Calculated properties

Al4 Pt2 Ta1 Ti1 in Pmm2, No. 25, neutral platinum vacancy defect (next to 6 Al, 2 Pt, 2 Ta and 2 Ti), periodic cell with 32 atoms | PBEsol | DOS near E_F (about ±0.4 eV): 0.666 states/eV per atom
Y3ZrIr8 in Cm, Hf substituting for Y (next to 12 Ir, 1 Y and 3 Zr), 1 in 9 | r2SCAN-L | DOS near E_F (about ±0.4 eV): 0.733 states/eV per atom
In1 Mg1 Pd14 in P4/mmm, No. 123 | MS-PBEl | DOS near E_F (about ±0.4 eV): 1.171 states/eV per atom
Ga1 Mo6 Si1 in Pm-3, No. 200, aluminum incorporated on the silicon sublattice, substitution level 1/4 | HSE06 | DOS near E_F (about ±0.4 eV): 0.383 states/eV per atom
Pd2Si in P31m | AM05 | DOS near E_F (about ±0.4 eV): 0.208 states/eV per atom
Sr2CaGa2Ge2 in Immm, neutral Ca-on-Sr antisite, 35-atom cell | HSE12s | DOS near E_F (about ±0.4 eV): 0.254 states/eV per atom
Ga2 S5 Se3 Zr4 in Cm, No. 8 | r²SCAN | DOS near E_F (about ±0.4 eV): 0.320 states/eV per atom
As1 Mn1 O1 Zn1 in P4/nmm, No. 129, neutral oxygen self-interstitial, periodic cell with 32 atoms | MS-B86bl | DOS near E_F (about ±0.4 eV): 0.319 states/eV per atom | spin polarisation of the electronic states near the Fermi level: 10.05 % | highest spin magnetic moment among all atomic sites: 4.324 μ_B
In1 Sr2 in P31m, No. 157, magnesium incorporated on the indium sublattice (6-fold site), substitution level 1/9 | HSE06 (remark: doubtful: it relaxed to a cell whose proportions differ from the given one's by over 8%) | DOS near E_F (about ±0.4 eV): 0.741 states/eV per atom
Cu1 Ga1 Zr4 in I422, No. 97, neutral copper-on-zirconium antisite defect, periodic cell with 24 atoms | r²SCAN | DOS near E_F (about ±0.4 eV): 0.913 states/eV per atom
In1 S6 Ti3 in R-3, No. 148 | GFN1-xTB (tight binding) | DOS near E_F (about ±0.4 eV): 1.870 states/eV per atom
Pt4 S1 Se7 in P3m1, No. 156 | r2SCAN+SOC | DOS near E_F (about ±0.4 eV): 0.183 states/eV per atom
Mg3Au12In in P4/mmm, neutral Au interstitial, 32-atom cell | r²SCAN | DOS near E_F (about ±0.4 eV): 0.280 states/eV per atom
Ga3 Rh1 Si2 Y3 in P31m, No. 157, neutral gallium-on-yttrium antisite defect, periodic cell with 27 atoms | AM05 | DOS near E_F (about ±0.4 eV): 0.350 states/eV per atom
Ca2Rh6B in Fm-3m, neutral B vacancy, 36-atom cell | HISS | DOS near E_F (about ±0.4 eV): 0.407 states/eV per atom
Ca2 Pd1 Pt3 Zn4 in P-4m2, No. 115, cadmium incorporated on the zinc sublattice (site 2 of 3), substitution level 1/16 | PBEsol | DOS near E_F (about ±0.4 eV): 0.324 states/eV per atom
SnGeSb3O10 in C2 | PBEsol (remark: doubtful: the average over energy may be far from the value at the Fermi level itself, and can even change the other way) | DOS near E_F (about ±0.4 eV): 0.175 states/eV per atom
ZrTa3Ga2 in Fmm2, Hf substituting for Ta (next to 4 Ga, 8 Ta and 3 Zr), 1 in 18 | HSEsol | DOS near E_F (about ±0.4 eV): 0.353 states/eV per atom
MnFe3Ni4 in P2/m, neutral Mn-on-Ni antisite (next to 8 Fe and 4 Ni), 32-atom cell | PBEsol (remark: doubtful) | DOS near E_F (about ±0.4 eV): 1.061 states/eV per atom | spin polarisation of the electronic states near the Fermi level: 7.19 % | total magnetization of the cell: 42.2 μ_B | highest spin magnetic moment among all atomic sites: 2.531 μ_B
La1 Ni1 O3 in Imma, No. 74, zinc incorporated on the nickel sublattice, substitution level 1/8 | BEEF-vdW | DOS near E_F (about ±0.4 eV): 0.241 states/eV per atom | spin polarisation of the electronic states near the Fermi level: -13.23 %
Ga1 Mg2 in P-62m, No. 189 | HSE06 | DOS near E_F (about ±0.4 eV): 0.275 states/eV per atom
Y3CuGa2Al3 in P31m, neutral Y-on-Ga antisite, 27-atom cell | HSE06 | DOS near E_F (about ±0.4 eV): 0.385 states/eV per atom
Cu4 In2 Mn1 Ti1 in P4/mmm, No. 123, molybdenum incorporated on the titanium sublattice, substitution level 1/4 | PBEsol | DOS near E_F (about ±0.4 eV): 0.447 states/eV per atom | spin polarisation of the electronic states near the Fermi level: 2.03 % | total magnetization of the cell: 16.54 μ_B | highest spin magnetic moment among all atomic sites: 3.693 μ_B
Ag3 Sr7 in P63mc, No. 186, lithium incorporated on the silver sublattice, doped with 8.33% lithium | vdW-DF-C09 | DOS near E_F (about ±0.4 eV): 0.785 states/eV per atom